Calculated properties

At the GGA-PBEsol level, FeInRh2 (R-3m) (ε_biax = +2% in the (0001) plane, all other strains zero) (remark: not the ground state) shows a mean density of states in a window of roughly ±0.4 eV centred on EF of 0.935 states/eV per atom, a maximum phonon frequency at Γ (simulation cell) of 202.5 cm-1, a maximum atom-resolved spin moment of 3.349 μ_B, an elastic strain energy of 15.61 meV per atom and a mean in-plane stress σ∥ (positive = tensile) of 8.092 GPa.
According to SCAN, ordered WReTe0.5S0.5Se3 (Pm) has a mean density of states in a window of roughly ±0.4 eV centred on EF of 0.359 states/eV per atom.
At the vdW-DF3-opt1 level, La6SnSiC2 (Fm-3m) shows a mean density of states in a window of roughly ±0.4 eV centred on EF of 0.557 states/eV per atom.
According to r²SCAN, AuCuMg6Zn4 (Imm2) has a mean density of states in a window of roughly ±0.4 eV centred on EF of 0.238 states/eV per atom and a maximum phonon frequency at Γ (simulation cell) of 323.9 cm-1.
According to SG4, C4N2Ta3Ti3 (P4mm) has a mean density of states in a window of roughly ±0.4 eV centred on EF of 0.345 states/eV per atom.
At the LDA level, Hf3TaS6Se2 (C2/m) shows a mean density of states in a window of roughly ±0.4 eV centred on EF of 0.342 states/eV per atom.
According to HSE, CNNb3O (Imm2) has a mean density of states in a window of roughly ±0.4 eV centred on EF of 0.120 states/eV per atom and a mixing enthalpy with respect to Amm2 Nb3CN2 and Amm2 Nb3CO2 of -58.04 meV per atom.
At the revTPSS level, VIrO4 (Cmmm) shows a mean density of states in a window of roughly ±0.4 eV centred on EF of 0.517 states/eV per atom, a spin polarization near the Fermi level of 41.78 % and a maximum atom-resolved spin moment of 0.848 μ_B.
According to SOGGA11, Al6CoNi2PtRu2 (I4mm) has a mean density of states in a window of roughly ±0.4 eV centred on EF of 0.402 states/eV per atom, a spin polarization near the Fermi level of -0.57 %, a maximum atom-resolved spin moment of 0.446 μ_B and a mixing enthalpy with respect to P4mm RuPtNiAl3 and P4mm RuCoNiAl3 of -8.496 meV per atom.
According to MS-B86bl, Y6ZnAg (I4/mmm) has a mean density of states in a window of roughly ±0.4 eV centred on EF of 1.340 states/eV per atom and a mixing enthalpy with respect to P4/mmm Y3Zn and P4/mmm Y3Ag of 1.426 meV per atom.
According to optB88-vdW, Al4Ir5Mo2Ru (I4/mmm) (under uniaxial strain of -0.8% in the [100] direction) has a mean density of states in a window of roughly ±0.4 eV centred on EF of 0.326 states/eV per atom.
According to GGA-PBEsol, RuTa3 (P4/mmm) has a mean density of states in a window of roughly ±0.4 eV centred on EF of 0.552 states/eV per atom.
According to SCAN+rVV10, Pt3SSeTe4 (R3) has a mean density of states in a window of roughly ±0.4 eV centred on EF of 0.313 states/eV per atom and a mixing enthalpy with respect to R3 Pt3SSe5 and R3 Pt3STe5 of 11.76 meV per atom.
At the r²SCAN level, CCo2MgNi (P4/mmm) (remark: doubtful: the cells may be in different spin or electronic states, so their differences needn't come from the stated change) shows a mean density of states in a window of roughly ±0.4 eV centred on EF of 0.719 states/eV per atom and a mixing enthalpy with respect to Pm-3m Co3MgC and Pm-3m Ni3MgC of 11.54 meV per atom.
At the r2SCAN+rVV10 level, GeRu (Pnma) shows a mean density of states in a window of roughly ±0.4 eV centred on EF of 0.732 states/eV per atom.
According to rVV10, ordered ZrS0.5Se1.25Te0.25 (P3m1) (in the Sn4S2Se5Te lattice) has a mean density of states in a window of roughly ±0.4 eV centred on EF of 0.296 states/eV per atom.
According to GFN1-xTB (tight binding), CGe3Si2 (Imm2) has a mean density of states in a window of roughly ±0.4 eV centred on EF of 0.070 states/eV per atom, a Hill shear modulus of 43.04 GPa, a VRH Young's modulus of 111.4 GPa, a maximum phonon frequency at Γ (simulation cell) of 497.6 cm-1, a mixing enthalpy with respect to Imm2 Si5C and Imm2 Ge5C of 148.3 meV per atom and a Hill-averaged Poisson ratio of 0.294.
According to rVV10, 1T-vanadium diselenide has a mean density of states in a window of roughly ±0.4 eV centred on EF of 0.711 states/eV per atom, a spin polarization near the Fermi level of 26.33 %, a maximum phonon frequency at Γ (simulation cell) of 309.1 cm-1 and a maximum atom-resolved spin moment of 0.809 μ_B.
At the r²SCAN level, W4SiC3 (Fmm2) shows a mean density of states in a window of roughly ±0.4 eV centred on EF of 0.231 states/eV per atom, a maximum phonon frequency at Γ (simulation cell) of 607.5 cm-1 and a mixing enthalpy with respect to P-6m2 WC and P-6m2 WSi of 344.5 meV per atom.
At the r2SCAN+rVV10 level, AgPd (P4/nmm) (2 + 2 superlattice) shows a mean density of states in a window of roughly ±0.4 eV centred on EF of 0.663 states/eV per atom, a ħω_p (directional average) of 6.415 eV, a Drude plasma frequency for light polarized in the basal plane of 6.554 eV, a Drude ħω_p (c-axis component) of 6.129 eV, a product of resistivity and electron mean free path, averaged over directions of 9.443 10⁻¹⁶ Ω m² and an ab-plane ρ × λ of 8.514 10⁻¹⁶ Ω m².
According to HSE, θ-TaN (P-6m2) has a mean density of states in a window of roughly ±0.4 eV centred on EF of 0.024 states/eV per atom and a maximum phonon frequency at Γ (simulation cell) of 610.0 cm-1.
According to LDA, As3BiRu2 (Pm) has a mean density of states in a window of roughly ±0.4 eV centred on EF of 0.255 states/eV per atom.
At the GGA-PBEsol level, GeIr3Mn3Mo3Si2 (Imm2) shows a mean density of states in a window of roughly ±0.4 eV centred on EF of 0.381 states/eV per atom, a spin polarization near the Fermi level of 30.22 %, a Hill shear modulus of 108.4 GPa, a VRH Young's modulus of 285.6 GPa, a maximum phonon frequency at Γ (simulation cell) of 319.1 cm-1 and a maximum atom-resolved spin moment of 2.576 μ_B.
According to LDA, rock-salt zirconium monocarbide has a mean density of states in a window of roughly ±0.4 eV centred on EF of 0.163 states/eV per atom.